Computed values

Y2AsPO8 (I-42d) by r2SCAN+rVV10 (remark: doubtful: it includes the strain energy of another functional's geometry) => ΔEf -2.7 eV atom⁻¹
NiAl (R-3m), +1.6% biaxial strain in the (0001) plane, other dimensions held by DFT-LDA => softest optical mode frequency at q = 0 (negative if unstable) 199.8 cm^-1
tungsten diselenide, two-dimensional crystal by PW91 => calculated minimum direct band gap 1.546 eV
thorium ruthenium silicide (ThRu2Si2) (I4/mmm, no. 139) by PET-OMat-S (machine-learned potential) => elastic stiffness coefficient c44 85.85 GPa, Poisson's ratio (Hill) 0.272, vL (polycrystal) 5.449 km/s, isotropic aggregate VS 3.051 km/s, θD from elastic constants 390.1 K